DFT results

At the r²SCAN level, a W dopant on an In site paired with a vacancy on the In sublattice in c-In2O3 (in its lowest form at each charge) (remark: not checked against measurements) shows a relaxation volume (charge 0) of -0.7 Å³, a slope of the formation energy with tensile biaxial strain in the (001) plane (charge 0, minimum over orientations) of -32 meV/%, a slope of the formation energy with tensile biaxial strain in the (001) plane (charge 0, maximum over orientations) of 28 meV/%, a slope of the formation energy with tensile strain under uniaxial stress along [110] (charge 0, minimum over orientations) of -17 meV/% and a slope of the formation energy with tensile strain under uniaxial stress along [110] (charge 0, maximum over orientations) of 33 meV/%.
At the HSE level, a N substitutional paired with F in an interstitial position in Si (in its lowest form at each charge) shows a relaxation volume (charge 0) of -9.7 Å³, a slope of the formation energy with tensile biaxial strain in the (001) plane (charge 0, minimum over orientations) of 61 meV/%, a slope of the formation energy with tensile biaxial strain in the (001) plane (charge 0, maximum over orientations) of 102 meV/%, a slope of the formation energy with tensile strain under uniaxial stress along [110] (charge 0, minimum over orientations) of -86 meV/% and a slope of the formation energy with tensile strain under uniaxial stress along [110] (charge 0, maximum over orientations) of 143 meV/%.
According to HSE, N in an interstitial position paired with N in an interstitial position in monoclinic HfO2 (in its lowest form at each charge) (remark: not checked against measurements) has a relaxation volume (charge +4, Fermi level at the valence band top) of 13.0 Å³, a relaxation volume (charge +4, Fermi level at the conduction band bottom) of 13.3 Å³, a slope of the formation energy with tensile biaxial strain in the (001) plane (charge +4, Fermi level at the valence band top) of -237 meV/% and a slope of the formation energy with tensile strain under uniaxial stress along [100] (charge +4, Fermi level at the valence band top) of -58 meV/%.
According to HSE, F on C's site in 3C-SiC (space group F-43m) (in its lowest form at each charge) (remark: not checked against measurements) has a relaxation volume (charge +1, Fermi level at the valence band top) of 4.3 Å³, a relaxation volume (charge +1, Fermi level at the conduction band bottom) of 3.8 Å³, a slope of the formation energy with tensile biaxial strain in the (001) plane (charge +1, Fermi level at the valence band top, minimum over orientations) of -171 meV/%, a slope of the formation energy with tensile biaxial strain in the (001) plane (charge +1, Fermi level at the valence band top, maximum over orientations) of 97 meV/%, a slope of the formation energy with tensile strain under uniaxial stress along [110] (charge +1, Fermi level at the valence band top, minimum over orientations) of -90 meV/% and a slope of the formation energy with tensile strain under uniaxial stress along [110] (charge +1, Fermi level at the valence band top, maximum over orientations) of 103 meV/%.
At the r²SCAN level, a Ta dopant on an Al site in AlN (in its lowest form at each charge) (remark: not checked against measurements) shows a relaxation volume (charge +1, Fermi level at the valence band top) of 6.5 Å³, a relaxation volume (charge +1, Fermi level at the conduction band bottom) of 13.2 Å³, a slope of the formation energy with tensile biaxial strain in the (001) plane (charge +1, Fermi level at the valence band top) of -103 meV/%, a slope of the formation energy with tensile strain under uniaxial stress along [100] (charge +1, Fermi level at the valence band top, minimum over orientations) of -57 meV/% and a slope of the formation energy with tensile strain under uniaxial stress along [100] (charge +1, Fermi level at the valence band top, maximum over orientations) of -27 meV/%.
At the DD-r2SCAN level, a Co dopant on an Al site in corundum (Al2O3) (in its lowest form at each charge) (remark: not checked against measurements) shows a relaxation volume (charge 0) of 0.6 Å³, a slope of the formation energy with tensile biaxial strain in the (001) plane (charge 0) of -17 meV/% and a slope of the formation energy with tensile strain under uniaxial stress along [100] (charge 0) of -6 meV/%.
At the DD-r2SCAN level, As on Ga's site in CuAu-I ordered InGaAs2 (space group P-4m2) (an ordered alloy, in its lowest form at each charge) (remark: not checked against measurements) shows a relaxation volume (charge +2, Fermi level at the valence band top) of 8.9 Å³, a relaxation volume (charge +2, Fermi level at the conduction band bottom) of 40.8 Å³, a slope of the formation energy with tensile biaxial strain in the (001) plane (charge +2, Fermi level at the valence band top) of -102 meV/% and a slope of the formation energy with tensile strain under uniaxial stress along [100] of the tetragonal cell (charge +2, Fermi level at the valence band top) of -50 meV/%.
At the HSE level, Re on Si's site in alpha-quartz SiO2 (space group P3221) (in its lowest form at each charge) (remark: not checked against measurements) shows a relaxation volume (charge +2, Fermi level at the valence band top) of 0.4 Å³ and a relaxation volume (charge +2, Fermi level at the conduction band bottom) of 34.1 Å³.